DFT-PBEsol gives magnesium- and zirconium-codoped wurtzite GaN, with 16.7% and 16.7% of cation sites occupied, respectively ((0001)-oriented film at 0% biaxial strain, single Ga32Mg8Zr8N48 special quasirandom structure) (remark: not checked against measurements) a static dielectric constant in the c-plane, strain-clamped of 11.37 and a static k value along c at fixed strain of 14.30.

harmonic transition-state theory on r2SCAN+rVV10//rev-vdW-DF2 predicts that the reaction CHCH(O)CHC* → CCHCH(C)O* + H* on Ir(111) (remark: the same calculation in rev-vdW-DF2 missed its lab check on barriers) has a lg(k_fwd/s⁻¹) at 200 °C of 8.8, a lg(k_fwd/s⁻¹) at 300 °C of 9.6, a lg(k_fwd/s⁻¹) at 400 °C of 10.2 and a lg(k_rev/s⁻¹) at 300 °C, site-normalised, unit coverages of 7.7.

scalar-relativistic MP2 gives a neutral Rh atom interacting with a neutral Cs atom in vacuum (ΔE = E_pair − ΣE_atom, lowest electronic state identified) (remark: not checked against measurements) a pair potential V(r) at r = 0.35 Å of 9134.5 eV, a pair potential V(r) at r = 0.4 Å of 6330.4 eV, a pair potential V(r) at r = 0.45 Å of 4581.6 eV, a pair potential V(r) at r = 0.5 Å of 3399.8 eV, a pair potential V(r) at r = 0.6 Å of 1927.5 eV and a pair potential V(r) at r = 0.7 Å of 1114.9 eV.

HSE06-D3(BJ)//r2SCAN+rVV10 predicts that the reaction Ni(HCOO)* + HCOOH(g) → Ni(HCOO)2* + H* (on O) at a top Ni atom (originally bonded to 5 O) on NiO(100) at zero adsorbate coverage (cell area 1.38 nm²) (remark: not checked against measurements) has a reaction energy of the ligand's uptake of -0.68 eV.

r2SCAN+rVV10 gives the reaction Mo(CO)5* + H2 → MoH(CO)5* + H* (with that H on an atom that held the fragment) on TiN(111), with a full layer of O in the places of the next N, and H on one O in three, carrying the product of Mo(CO)6 → Mo(CO)5* + CO (supercell area of 0.93 nm²) (remark: not checked against measurements; the precursor's own reaction is doubtful; the saddle may be that of another motion) an energy barrier with respect to the adsorbed state of 0.89 eV and a TS energy relative to separated reactants of 0.78 eV.

HSE06-D3(BJ)//r2SCAN+rVV10 predicts that the reaction [C7H17NO2Si]H* + MoCl5 → [C7H17NO2Si]MoCl4* + HCl at a full inhibitor layer of (3-aminopropyl)triethoxysilane (bound by APTES + H* → SiC7H18NO2* + C2H6O; 1.4 per nm²) on amorphous SiO2 with 4.1 OH/nm² (supercell area of 1.45 nm²) (remark: not checked against measurements; one patch of a glass that a learned potential made; the separated products may be too high; the slab has a lower form) has a reaction energy from the separated reactants to the separated products of -0.52 eV.

r2SCAN+rVV10 gives rutile TiO2 with 1 Al for Ti and 1 Sb for Ti in 8 formula units (lowest arrangement found, stress-free, space group Imm2) (remark: not checked against measurements) a VBM O fraction of 0.98, a Ti character of the CBM of 0.79, an O character of the CBM of 0.13 and a Sb character of the CBM of 0.06.

optB88-vdW//rev-vdW-DF2 predicts that I(ads) on TiSi(210) (Si termination, cell axes b < c < a) (remark: the same calculation in rev-vdW-DF2 missed its lab check on binding energies) has a free energy of adsorption with harmonic vibrational contributions at 200 °C and 10 Pa of -1.72 eV, a free energy of adsorption with harmonic vibrational contributions at 300 °C and 10 Pa of -1.52 eV and a free energy of adsorption with harmonic vibrational contributions at 400 °C and 10 Pa of -1.32 eV.

LAK on r2SCAN geometries predicts that an O atom (bonded to 1 In, 1 Ga and 2 Zn; 3.36 Å from the defect) (the lower in coupling of 2 such) at an O vacancy (charge 0; the missing O was bonded to 2 In and 1 Zn; nearest metals Zn at 1.7 Å, In at 1.9 Å, In at 2.4 Å, Zn at 2.9 Å and Zn at 3.1 Å) in a-InGaZnO4 obtained at a quenching rate of 270 K ps⁻¹ (remark: such values missed their lab check; a learned potential made the glass) has a ¹⁷O quadrupole coupling C_Q (eQV_zz/h) of -3.09 MHz.

a collision-limit estimate on ωB97M-V//PBE0-D3(BJ) predicts that the gas-phase reaction Sc(OEt)3 → Sc(OEt)2 + OEt (remark: not checked against measurements) has a log₁₀ of the upper-bound high-pressure-limit rate coefficient in s⁻¹ at 200 °C of -33.1, a log₁₀ of the upper-bound high-pressure-limit rate coefficient in s⁻¹ at 300 °C of -24.0 and a log₁₀ of the upper-bound high-pressure-limit rate coefficient in s⁻¹ at 400 °C of -17.7.

hybrid DFT (HSE06) predicts that the point defect V_Y in cubic yttrium(III) oxide (charge -2, spin 1/2, on the Y site with 6 O at a mean 2.28 Å, about C1 symmetry, nucleus: O with 3 Y at 2.29 to 2.41 Å, with the most spin) (remark: this charge is never the stable one) has a Np↑ − Np↓ in the atom's PAW sphere of 0.687 electrons.

ωB97M-V without VV10//ωB97X-D3(BJ) predicts that gaseous WO(OMe)2 (name: dimethoxooxotungsten) (remark: not checked against measurements) has a rotationally averaged electronic polarisability in the static limit of 12.5 Å^3.

optB88-vdW//rev-vdW-DF2 predicts that the NO/C54-TiSi2(131) adlayer (Si/Ti-terminated substrate, axes a < b < c) (A = 1.11 nm²) (remark: not checked against measurements; at best metastable in rev-vdW-DF2) has an average binding energy per adsorbate at 9.0 per nm², with negative meaning bound of -2.47 eV.

DFT (r2SCAN) predicts that an ordered alloy with Ga on 1 of 6 Al sites in AlN (P63mc) (wurtzite structure, neutral Al5GaN6 cell of symmetry P31m, in shear on (10-10) along [-12-10], other stresses relaxed) has a strain normal to the shear plane at 1.4% shear strain of 0.0 %, a strain normal to the shear plane at 3.5% shear strain of 0.1 %, a strain normal to the shear plane at 7% shear strain of 0.4 %, a strain normal to the shear plane at 10.5% shear strain of 0.9 %, a strain normal to the shear plane at 14% shear strain of 1.5 % and a strain normal to the shear plane at 17.5% shear strain of 2.2 %.

ωB97M-V//ωB97X-D3(BJ) gives the reaction SeO2(OH)2(g) + e⁻ → SeO(OH)2⁺(g) + O⁻(g) + e⁻ (remark: not checked against measurements; unsure, as CCSD(T) disagrees) a thermodynamic threshold energy at 0 K of 11.41 eV.

transition-state theory on HSE06-D3(BJ) on r2SCAN+rVV10 geometries predicts that one Ne atom on free-standing monolayer 1H-MoS2 with one Mo vacancy (remark: not checked against measurements; rough, by a factor of ten or more; no tunnelling) has a base-10 logarithm of the membrane-crossing rate per opening in s⁻¹ from the gas phase at 1 bar and 25 °C of -31.9 and a base-10 logarithm of the membrane-crossing rate per opening in s⁻¹ from the gas phase at 1 bar and 400 °C of -10.7.